Simulation summary

crystal & symmetry & functional & result \\
\hline
vanadium cobalt silicide (VCoSi) & Pnma, #62 & r2SCAN & crystal density 6.41 g/cm³; energy relative to competing phases -32 meV atom⁻¹; cohesive energy 5.24 eV atom⁻¹ \\
FeAsSe & P21/c & r2SCAN+rVV10 & bulk modulus K 141 GPa \\